Simulation summary

r2SCAN meta-GGA predicts that Ta5Mn4Ni [#123] has a calculated density of 13.88 g/cm3, a mean nearest-neighbour (NN) spacing of 2.633 Å and a cell length a of 3.051 Å.
DFT-LDA gives Sc5Ge3 [#193] (+3% (0001) biaxial strain) (remark: doubtful: the average over energy may be far from the value at the Fermi level itself, and can even change the other way) an average DOS within approximately ±0.4 eV of the Fermi level of 0.802 states/eV per atom.
TASK predicts that NbInF3 [Pm-3m] (remark: doubtful: a missing or small moment may come from starting with too little spin, or none) has an average DOS within approximately ±0.4 eV of the Fermi level of 1.118 states/eV per atom.
MS-B86bl gives PbCdTeSe [#123] an average DOS within approximately ±0.2 eV of the Fermi level of 0.157 states/eV per atom and a mean magnitude of the group velocity on the Fermi surface of 6.314 10⁵ m/s.
r2SCAN meta-GGA predicts that RuAgCo [#156] has a calculated E_g of 0.00 eV.
rVV10 predicts that C20H8Se2 [#14] has a V/N of 10.8 Å³/atom.
GGA-PBEsol predicts that Pu4BiAs3 [#221] has a largest atomic spin magnetic moment of 4.753 μ_B, a VRH Poisson's ratio of 0.263, a polycrystalline longitudinal elastic wave velocity v_l of 3.402 km/s, a v_t (polycrystal) of 1.930 km/s and a Debye temperature Θ_D from the average sound velocity of 216.1 K.
GW (G0W0@r²SCAN) predicts that dipotassium trisulfide [#36] (uniaxial ε_[100] = +2.4%, ε_⊥ = 0) has a calculated lowest direct band-gap energy E_dir of 3.297 eV.
vdW-DF-cx predicts that Rh7Sn [#225] (remark: doubtful: it includes the strain energy of another functional's geometry) has a formation enthalpy of -0.13 eV atom⁻¹.
DD-r²SCANH gives TlZnSbBr6 [#149] (lattice parameters set to TlCdSbBr6 values) a calculated lowest direct band-gap energy E_dir of 4.011 eV.
AM05 gives Ge6Se5Te [#12] (remark: doubtful: it includes the strain energy of another functional's geometry) a formation enthalpy of -0.19 eV atom⁻¹.
OFR2 gives La2Ru2PbSi [P4mm] an average DOS within approximately ±0.2 eV of the Fermi level of 0.879 states/eV per atom.
HSEsol gives a nanosheet of ordered ReSSe0.5Te0.5 (remark: doubtful: this k-mesh is coarse for a metal) a work function φ of 4.87 eV.
GGA-PBEsol gives CaNbVO6 [#2] (P-1 ordered phase, 67% dissimilar pairs) (remark: doubtful: it relaxed to a cell whose proportions differ from the given one's by over 8%) a formation enthalpy of -2.76 eV atom⁻¹.
r2SCAN meta-GGA predicts that Hg7Ag2 [P-31m] (on the lattice of Au7Ag2) has an average DOS within approximately ±0.2 eV of the Fermi level of 0.289 states/eV per atom.
SCAN+rVV10 gives Cd7Se6Te [#160] (remark: doubtful: it includes the strain energy of another functional's geometry) a formation enthalpy of -0.62 eV atom⁻¹.